According to r2SCAN meta-GGA, K2BiNpO6 in Fm-3m (remark: has imaginary modes) has a most imaginary phonon frequency of -109 cm-1 and a highest phonon frequency of 728 cm-1.

At the r2SCAN meta-GGA level, MgZrPd$_{2}$Bi$_{2}$ in I-42d (calculated at 600 K) shows a median free path (heat carriers) of 37 nm, a median speed (heat carriers) of 1.9 km/s and a median lifetime (heat carriers) of 16 ps.